{"formula": "Cd4MgZn3Se3Te5", "sg": "Pm", "xc": "PW91", "remark": "doubtful: it includes the strain energy of another functional's geometry", "ΔH_mix relative to Cd₄Zn₄Se₃Te₅ (Pm) and Cd₄Mg₄Se₃Te₅ (Pm) [meV/atom]": -0.218}